r2SCAN gives ScAg4 [I4/mmm] a ħω_p of 4.81 eV, a square root of the mean-square Fermi velocity of 7.37 ×10⁵ m/s, a ρλ of 16.0 ×10⁻¹⁶ Ω m², a lowest Drude plasma frequency of 4.68 eV, a Drude plasma energy (maximum over directions) of 4.87 eV and a resistivity–mean free path product along the best axis of 15.9 ×10⁻¹⁶ Ω m².

r2SCAN predicts that Zr5Sn3Se [P63/mcm] has a ħω_p of 2.34 eV, a square root of the mean-square Fermi velocity of 3.46 ×10⁵ m/s, a ρλ of 34.5 ×10⁻¹⁶ Ω m², a lowest Drude plasma frequency of 1.99 eV, a Drude plasma energy (maximum over directions) of 2.93 eV and a resistivity–mean free path product along the best axis of 22.7 ×10⁻¹⁶ Ω m².

r2SCAN predicts that CaAl₁₂ [I4/mmm] has a ħω_p of 7.38 eV, a square root of the mean-square Fermi velocity of 9.53 ×10⁵ m/s, a ρλ of 9.11 ×10⁻¹⁶ Ω m², a lowest Drude plasma frequency of 7.28 eV, a Drude plasma energy (maximum over directions) of 7.58 eV and a resistivity–mean free path product along the best axis of 8.68 ×10⁻¹⁶ Ω m².

r2SCAN gives Ca₂Au₂In₃ [C2/m] a ħω_p of 5.13 eV, a square root of the mean-square Fermi velocity of 7.17 ×10⁵ m/s, a ρλ of 14.7 ×10⁻¹⁶ Ω m², a lowest Drude plasma frequency of 4.25 eV, a Drude plasma energy (maximum over directions) of 5.94 eV and a resistivity–mean free path product along the best axis of 11.6 ×10⁻¹⁶ Ω m².

r2SCAN gives CrRh₄AgGa₂ [P4/mmm] a ħω_p of 2.98 eV, a square root of the mean-square Fermi velocity of 3.92 ×10⁵ m/s, a ρλ of 24.7 ×10⁻¹⁶ Ω m², a lowest Drude plasma frequency of 2.86 eV, a Drude plasma energy (maximum over directions) of 3.04 eV and a resistivity–mean free path product along the best axis of 24.3 ×10⁻¹⁶ Ω m².

r2SCAN+rVV10 predicts that RhBi₄ [P4/nbm] has a ħω_p of 4.06 eV, a square root of the mean-square Fermi velocity of 5.47 ×10⁵ m/s, a ρλ of 17.7 ×10⁻¹⁶ Ω m², a lowest Drude plasma frequency of 4.03 eV, a Drude plasma energy (maximum over directions) of 4.14 eV and a resistivity–mean free path product along the best axis of 17.2 ×10⁻¹⁶ Ω m².

r2SCAN gives Hf₃Co₂Pd₂As₄ [Pm] a ħω_p of 1.50 eV, a square root of the mean-square Fermi velocity of 1.81 ×10⁵ m/s, a ρλ of 44.9 ×10⁻¹⁶ Ω m², a lowest Drude plasma frequency of 1.18 eV, a Drude plasma energy (maximum over directions) of 1.77 eV and a resistivity–mean free path product along the best axis of 36.8 ×10⁻¹⁶ Ω m².

r2SCAN predicts that Sr₂RhPd₃In₄ [P-4m2] has a ħω_p of 4.19 eV, a square root of the mean-square Fermi velocity of 5.68 ×10⁵ m/s, a ρλ of 17.2 ×10⁻¹⁶ Ω m², a lowest Drude plasma frequency of 3.70 eV, a Drude plasma energy (maximum over directions) of 4.42 eV and a resistivity–mean free path product along the best axis of 15.0 ×10⁻¹⁶ Ω m².